Computed values

Task: estimate the r²SCAN + T-matrix and Boltzmann transport result for the H interstitial in ZnInGaO4 in R3m, #160 (ordered host, 1×10²⁰ defects per cm³ in charge state +1, at 300 K, within the RTA, excluding free-carrier scattering) (remark: this method missed its lab check on dopants that give free carriers; the defect's scattering is probably a little low; the real, disordered material conducts heat much less well; rough, as an atom is too loosely held to be harmonic).
Answer: phonon mean-free-path threshold below which 50% of heat conduction occurs 200 nm